hybrid DFT (HSE06) run on Cs3Ag3P2 (space group R-3m) finished: volume = 32.6 Å³ per atom
hybrid DFT (HSE06) run on Be4Na2SiP2 (space group I4/mmm, tetragonal) finished: computed least direct gap = 0.65 eV
r²SCAN+U run on MgVICl3 (space group P2/m) finished: net magnetic moment = 0.00 μB per atom
hybrid DFT (HSE06) run on Tl2Pb2Te3 (space group I213) finished: computed least direct gap = 1.09 eV
DFT (r2SCAN) run on CsNaSn2 (space group P21/c) finished: density = 3.79 g/cm³, energy above competing phases = 32 meV/atom, cohesive energy = 2.40 eV/atom
r²SCAN+D4 run on Yb2O3 (space group P-3m1) finished: computed band gap = 0.75 eV [experiment: Yb2O3 (Ia-3): band gap 4.8 eV]
DFT (r2SCAN) run on TcLi3O4 (space group I-42m, tetragonal) finished: density = 3.42 g/cm³, energy above competing phases = 85 meV/atom, cohesive energy = 4.73 eV/atom
r²SCAN+U run on Pd3MnO6 (space group Cmmm, orthorhombic) finished: density = 6.99 g/cm³, energy above competing phases = 13 meV/atom
DFT (r2SCAN) run on B3O4F (space group P21, monoclinic) finished: density = 3.12 g/cm³, cohesive energy = 6.45 eV/atom
r²SCAN+U+rVV10 run on Mn2BeSi2O7 (space group P-421m, tetragonal) finished: volume = 10.4 Å³ per atom
DFT (r2SCAN) run on Ti3MnN4 (space group R-3m, rhombohedral) finished: density = 5.44 g/cm³, cohesive energy = 6.13 eV/atom, states at Fermi level = 0.32 per eV per atom
DFT (r2SCAN) run on MgCaBaTe3 (space group Cmcm, orthorhombic) finished: formation energy = -1.67 eV per atom